Q: What does PBEsol on HSE06 geometries give for a substitutional Si impurity at the Hf site neighboring a substitutional Ti impurity at the Hf site (SiHf–TiHf) in baddeleyite-type hafnia (charge +1, spin 1/2, about C1 symmetry, nucleus: Hf with 7 O at 2.01 to 2.35 Å, 2.35 Å from the atom with the most spin) (remark: a lower, rearranged state exists; the isotropic part lacks core polarization)?
A: The isotropic ¹⁷⁷Hf hyperfine coupling a is -15.2 MHz and the axial ¹⁷⁷Hf hyperfine coupling b (A∥ = a + 2b) is -0.66 MHz.